DFT results

| Crystal | Case | Method | Remark | Result |
|---|---|---|---|---|
| a-InGaZnO<sub>4</sub> (cooling rate 3 K/ps) | O atom (bonded to 2 In and 1 Zn; to 2 In and 2 Zn without the defect; 3.69 Å from the defect) at an O vacancy holding one H (charge -1; as H on metal; the missing O was bonded to 2 In and 1 Zn; nearest metals Zn at 1.4 Å, Ga at 1.5 Å, In at 2.4 Å, Zn at 2.9 Å and Zn at 3.5 Å) | r2SCAN meta-GGA | such values missed their lab check; a learned potential made the glass; metals trap two of the electrons, and in HSE06 such forms are almost never as stable as charge +1; the sign means little, as η is near 1 | ¹⁷O NMR quadrupolar coupling parameter C_Q -3.08 MHz; quadrupolar asymmetry parameter η<sub>Q</sub> 0.97 |
| amorphous In-Ga-Zn oxide (In:Ga:Zn = 4:2:3) | O atom (bonded to 2 Ga and 2 Zn at 1.83 to 2.42 Å), defect-free, quenched sample 2 | r2SCAN meta-GGA | such values missed their lab check; a learned potential made the glass | ¹⁷O NMR quadrupolar coupling parameter C_Q 2.21 MHz; quadrupolar asymmetry parameter η<sub>Q</sub> 0.67 |
| indium gallium oxide (amorphous, 1 In per 5 Ga) | O atom (neighbours Ga at 1.91 Å (which has 5 O), In at 2.12 Å (6 O), In at 2.13 Å (5 O); 2.78 Å from the defect) at an O vacancy (charge 0; the missing O was bonded to 1 In and 2 Ga; nearest metals In at 1.5 Å, Ga at 1.8 Å, Ga at 2.5 Å, Ga at 3.4 Å and Ga at 3.7 Å) | HSE06 on r2SCAN geometries | such values missed their lab check; a learned potential made the glass | ¹⁷O NMR quadrupolar coupling parameter C_Q 3.28 MHz; quadrupolar asymmetry parameter η<sub>Q</sub> 0.78 |
| amorphous In-Ga-Zn-O (In:Ga:Zn = 2:1:2) | O atom (bonded to 1 In and 3 Zn; 3.50 Å from the defect) at an O vacancy holding two H (charge 0; as two H on metals; the missing O was bonded to 2 In and 2 Zn; nearest metals In at 2.2 Å, In at 2.2 Å, Zn at 2.6 Å, Zn at 3.1 Å and In at 3.7 Å) | LAK on r2SCAN geometries | such values missed their lab check; a learned potential made the glass | ¹⁷O NMR quadrupolar coupling parameter C_Q 2.31 MHz |
| amorphous In-Ga-Zn-O (In:Ga:Zn = 5:1:3) | O atom (bonded to 3 In and 1 Zn at 1.90 to 2.29 Å), quenched sample no. 2, free of defects | HSE06 on r2SCAN geometries | such values missed their lab check; a learned potential made the glass; the sign means little, as η is near 1 | ¹⁷O NMR quadrupolar coupling parameter C_Q 2.30 MHz |
| amorphous In-Ga-Zn oxide (In:Ga:Zn = 3:1:1) | O atom (bonded to 3 In; 3.01 Å from the defect) at an O vacancy holding two H (charge +2; as one H on metal and a hydroxyl; the missing O was bonded to 3 In and 1 Ga; nearest metals Ga at 1.7 Å, In at 2.3 Å, In at 2.6 Å, In at 2.9 Å and In at 3.3 Å) | HSE06 on r2SCAN geometries | such values missed their lab check; a learned potential made the glass | ¹⁷O NMR quadrupolar coupling parameter C_Q 4.80 MHz |
| amorphous In-Ga-Zn oxide (In:Ga:Zn = 2:1:1) | O atom (bonded to 3 In and 1 Zn; 3.94 Å from the defect) at interstitial H (charge -1; as H on metal; nearest metals In at 1.8 Å, Zn at 1.9 Å, Zn at 1.9 Å, Zn at 2.3 Å and Ga at 3.2 Å) | HSE06 on r2SCAN geometries | such values missed their lab check; a learned potential made the glass; usually not the lowest form at this charge | ¹⁷O NMR quadrupolar coupling parameter C_Q -1.25 MHz |
| indium gallium oxide (amorphous, 3 In per 1 Ga) | O atom (bonded to 3 Ga; 3.66 Å from the defect) at interstitial H (charge +1; as a hydroxyl; nearest metals Ga at 2.4 Å, In at 2.5 Å, Ga at 2.5 Å, In at 2.6 Å and In at 3.3 Å) | HSE06 on r2SCAN geometries | such values missed their lab check; a learned potential made the glass | ¹⁷O NMR quadrupolar coupling parameter C_Q 3.75 MHz |
| amorphous In-Ga-Zn-O (In:Ga:Zn = 5:1:6) | O atom (bonded to 2 In and 1 Zn; 2.68 Å from the defect) at interstitial H (charge -1; as a hydroxyl; nearest metals In at 2.6 Å, Zn at 2.6 Å, In at 2.7 Å, Zn at 2.7 Å and In at 2.8 Å) | LAK on r2SCAN geometries | such values missed their lab check; a learned potential made the glass; the structure isn't a minimum in HSE06; it may ionize in a larger cell; metals trap two of the electrons, and in HSE06 such forms are almost never as stable as charge +1 | ¹⁷O NMR quadrupolar coupling parameter C_Q 4.72 MHz |
| indium zinc oxide (amorphous, 1 In per 1 Zn) | O atom (bonded to 2 In and 2 Zn; 2.86 Å from the defect) at an O vacancy holding one H (charge +1; as H on metal; the missing O was bonded to 2 In and 1 Zn; nearest metals Zn at 1.9 Å, In at 1.9 Å, In at 2.1 Å, Zn at 3.4 Å and Zn at 3.5 Å) | HSE06 on r2SCAN geometries | such values missed their lab check; a learned potential made the glass | ¹⁷O NMR quadrupolar coupling parameter C_Q -3.03 MHz |
| amorphous In-Ga-Zn-O (In:Ga:Zn = 1:4:1) | O atom (bonded to 1 In and 2 Ga at 1.90 to 2.20 Å), quenched sample no. 1, free of defects | LAK on r2SCAN geometries | such values missed their lab check; a learned potential made the glass | ¹⁷O NMR quadrupolar coupling parameter C_Q 5.32 MHz |
| gallium zinc oxide (amorphous, 1 Ga per 1 Zn) | O atom (bonded to 1 Ga and 2 Zn; 2.96 Å from the defect) at an O vacancy holding one H (charge +1; as H on metal; the missing O was bonded to 2 Ga and 2 Zn; nearest metals Zn at 1.8 Å, Zn at 2.0 Å, Ga at 2.5 Å, Zn at 3.0 Å and Ga at 3.0 Å) | r2SCAN meta-GGA | such values missed their lab check; a learned potential made the glass | ¹⁷O NMR quadrupolar coupling parameter C_Q 4.98 MHz; quadrupolar asymmetry parameter η<sub>Q</sub> 0.34 |